Simulation summary

At the r2SCAN+rVV10 level, the reaction Al* + 3 F* + CH3OH(g) → Al vacancy + AlF2(OCH3)(g) + HF(g) at a top Al atom (originally bonded to 3 F and 3 O) on (0001) surface of fluorinated α-Al2O3, 10.2 F atoms/nm² (rebuilt surface, 1.37 nm² simulation cell) (remark: this method missed its lab check on which materials etch; the surface has many rebuilt forms, and lower ones may exist) shows an overall ΔE per removed atom of 5.28 eV. At the ωB97M-V//r2SCAN+rVV10 level, the reaction Ga* + 3 F* + SiBr4(g) → GaF2Br(g) + SiFBr3(g) at the added Ga atom (originally bonded to 6 F) on GaF3(01-12) with a single GaF3 unit added (A = 2.01 nm² per surface cell) (remark: r2SCAN+rVV10 missed its lab check on which materials etch) shows an overall ΔE per removed atom of 1.69 eV. At the rev-vdW-DF2//r2SCAN+rVV10 level, the etch reaction AlF3(s) + H2O(g) → AlF2(OH)(g) + HF(g) of bulk AlF3 (R-3c) (remark: only r2SCAN+rVV10 has a lab check's verdict) shows an overall ΔE per removed atom of 3.27 eV. According to RPBE//r2SCAN+rVV10, the reaction La* + 3 Cl* + 2 PF3(g) → La vacancy + LaCl3(PF3)2(g) at a top La atom (originally bonded to 8 Cl) on LaCl3(10-10) slab (A = 1.96 nm² per surface cell) (remark: not checked against measurements) has an overall ΔE per removed atom of 2.06 eV. At the rev-vdW-DF2//r2SCAN+rVV10 level, the reaction Zr* + 4 F* + 4 SiBr4(g) → Zr vacancy + ZrBr4(g) + 4 SiFBr3(g) at a top Zr atom (originally bonded to 6 F) on amorphous ZrF4 (1.39 nm² cell) (remark: r2SCAN+rVV10 missed its lab check on which materials etch; one site of one small amorphous model) shows an overall ΔE per removed atom of 1.32 eV. According to r2SCAN+rVV10, the reaction Ca* + 2 F* + HCOOH(g) → Ca vacancy + CaF(HCOO)(g) + HF(g) at a top Ca atom (originally bonded to 7 F) on CaF2(111) slab (A = 1.52 nm² per surface cell) (remark: this method missed its lab check on which materials etch) has an overall ΔE per removed atom of 6.12 eV. At the HSE06-D3(BJ)//r2SCAN+rVV10 level, the reaction Zr* + 4 F* + 2 CF3COOH(g) → Zr vacancy + ZrF2(CF3COO)2(g) + 2 HF(g) at a top Zr atom (originally bonded to 6 F; already out on the surface, 6.4 Å from its lattice site) on fluorinated monoclinic ZrO2(-111) surface at a F coverage of 18.0 nm⁻² (rebuilt surface, 1.33 nm² simulation cell) (remark: r2SCAN+rVV10 missed its lab check on which materials etch; the surface has many rebuilt forms, and lower ones may exist; the surface is metastable, as it has a lower form) shows an overall ΔE per removed atom of 2.95 eV. According to r2SCAN+rVV10, the etch reaction PdCl2(s) + 2 CF3COOH(g) → Pd(CF3COO)2(g) + 2 HCl(g) of PdCl2(s) (Pnnm) has an overall ΔE per removed atom of 2.60 eV. According to ωB97M-V//r2SCAN+rVV10, the reaction Hf* + 4 F* + 4 Si(CH3)3(OCH3)(g) → Hf(OCH3)4(g) + 4 SiF(CH3)3(g) at the added Hf atom (originally bonded to 6 F) on HfF4(100) with a single HfF4 unit added (A = 1.52 nm² per surface cell) (remark: r2SCAN+rVV10 missed its lab check on which materials etch) has an overall ΔE per removed atom of 1.88 eV. At the RPBE//r2SCAN+rVV10 level, the reaction Cu* + Cl* + THF(g) → Cu vacancy + CuCl(THF)(g) at a top Cu atom (originally bonded to 3 Cl) on CuCl(110) (1.60 nm² cell) (remark: not checked against measurements; the whole slab distorted, so it may not be the real surface) shows an overall ΔE per removed atom of 0.45 eV. At the r2SCAN+rVV10 level, the etch reaction InF3(s) + 2 N2H4(g) → InF3(N2H4)2(g) of InF3(s) (R-3c) shows an overall ΔE per removed atom of 0.72 eV. At the RPBE//r2SCAN+rVV10 level, the etch reaction BaF2(s) + 2 pyridine(g) → BaF2(py)2(g) (py = pyridine) of BaF2(s) (Fm-3m) (remark: only r2SCAN+rVV10 has a lab check's verdict) shows an overall ΔE per removed atom of 2.08 eV.